| crystal | symmetry | system | method | average outward displacement of the defect's nearest neighbors [Å] | largest host-atom relaxation distance [Å] |
|---|---|---|---|---|---|
| Ga5AlN4P2 | P3m1 | neutral Al-on-P antisite (next to 4 Ga), 36-atom cell | DFT (PBE) | 0.051 | 0.202 |
| BaTiO3 | Cmm2 | neutral Ba vacancy, under +2.4% of biaxial strain in the (110) plane, 30-atom cell | DFT (PBE) | 0.050 | 0.103 |
| ordered PbS<sub>0.5</sub>Se<sub>0.5</sub> | R-3m, #166 | neutral sulfur vacancy defect (VS), 28-atom supercell | DFT (PBEsol) | -0.056 | 0.063 |
| InAlPSb | P3m1 | neutral Al-on-In antisite, 36-atom cell | DFT (PBEsol) | -0.134 | 0.142 |